First-principles data

LaTa₂Ge₂ [I4/mmm], -1.5% biaxial strain parallel to (100) | DFT-PBEsol | electronic DOS in a window of about ±0.2 eV centered on the Fermi energy 0.341 states/eV per atom | strain energy per atom 3.876 meV per atom | average in-plane normal stress (+ tensile, − compressive) -1.948 GPa
HfGeW2Si2 [Amm2] | DFT-HSE06 | electronic DOS in a window of about ±0.2 eV centered on the Fermi energy 0.320 states/eV per atom
MoTlOCl₄ [C2] | rev-vdW-DF2 | maximum local spin moment 0.769 μ_B
Sn2GeS6 [P-3m1], on the lattice of Sn2GeSe6 | sX-LDA | calculated smallest valence-to-conduction band gap at the same k-point 1.001 eV
C4H10Br2CuN10 [P-1], at 4 GPa | rVV10 (remark: doubtful) | directionally averaged hole effective mass (harmonic mean) 4.130 mₑ
Ga3Al2P4Sb [R3m], -2.25% biaxial strain in the (11-20) plane | TASK | median optical transition energy 5.502 eV
MgLi₂SiTe₄ [I4̄2m] | DFT-HSE06 | calculated bandgap 2.30 eV
Zr₂NbB₆ [R3̄m] | PET-OMat-S (machine-learned potential) | c44 247.8 GPa | Poisson's ratio (Voigt–Reuss–Hill average) 0.155 | longitudinal sound velocity vl (polycrystalline) 9.266 km s⁻¹ | polycrystalline shear wave velocity 5.919 km s⁻¹ | Debye temperature ΘD from the average sound velocity 900.3 K
NaGaHfTe4 [Cm] | DFT-r2SCAN | avg. NN distance at the Ga site (6 neighbors) 2.960 Å
La₂Zn₃In₅ [C2] | v2-sregTM | electronic DOS in a window of about ±0.2 eV centered on the Fermi energy 0.263 states/eV per atom
InBP₂ [P3m1] | DFT-PBEsol | electronic DOS in a window of about ±0.2 eV centered on the Fermi energy 0.170 states/eV per atom
In₄GaAs₃Sb₂ [Imm2] | MACE-MPA-0 (machine-learned potential) | enthalpy of formation 0.00 eV per atom